Task: estimate the DFT (LDA) result for NbPtS2Se2 in C2/m (on the lattice of VPtS2Se2).
Answer: theoretical VBM–CBM gap 0.0 eV